Simulation summary

monoclinic gallium oxide, aluminum-lithium pair (Al_{Ga}–Li_{Ga}), -2 charge state, on the gallium site with 6 oxygen neighbors between 1.94 and 2.07 Å by DFT (r2SCAN) → net atomic charge from Bader analysis for one Ga atom 4.1 Å from the center of the defect 1.99 e, average partial charge from Bader analysis of 2 gallium atoms 4.5 Å away from the defect center 1.99 e